[r²SCAN] Y5AlTe4 (space group C2/m): G = 33 GPa, Young's modulus E = 83 GPa
[r²SCAN+U] SrTi4(PO4)6 (space group R-3): volume per atom = 13.0 A^3/atom
[HSE] tetragonal Li₂MgPtTi₂O₈ (space group P4₃2₁2): calculated E_gap = 3.95 eV
[HSE] monoclinic InAl₂P₃ (space group Cc): calculated minimum direct band gap = 2.51 eV
[r²SCAN] orthorhombic Ra₂Pa₂O₇ (space group Cmcm): ΔEf = -3.60 eV/atom
[r²SCAN] tetragonal Sm₅NiBi₂ (112) surface (space group I4/mcm): surface energy = 0.86 J m⁻²
[r²SCAN] orthorhombic YNiSi₃ (131) surface (space group Cmmm), spin-unpolarized: surface energy = 1.39 J m⁻²
[r²SCAN+rVV10] tetragonal Lu₂Zr₅O₁₃ (space group I4̄m2): ΔEf = -3.76 eV/atom
[r²SCAN] monoclinic Sc₃O₄F (space group C2/m): energy of the self-trapped hole level above the valence band maximum = 1.94 eV, EST(h⁺) = 0.73 eV
[HSE] Lu3Bi13O24 (space group R3): calculated minimum direct band gap = 3.56 eV
[r²SCAN] rhombohedral Au₁₂As (space group R3̄): bulk modulus B0 = 147 GPa
[r²SCAN] rhombohedral HfV(PO₄)₃ (space group R3̄): bulk modulus B0 = 60 GPa
[r²SCAN+rVV10] orthorhombic CsLiZn₂Al₂Te₆ (010) surface (space group C222₁): ionisation energy I at the semilocal level = 1.16 eV, χ (semilocal DFT) = -0.23 eV
[r²SCAN] hexagonal Ca₂NiSi₃ (space group P6/mmm): calculated E_gap = 0.00 eV
[r²SCAN] monoclinic NbMo₃Co₄Si₄ (space group C2): volume per atom = 12.3 A^3/atom
[r²SCAN] orthorhombic ScAg₃Hg₂ (space group Amm2): volume per atom = 19.2 A^3/atom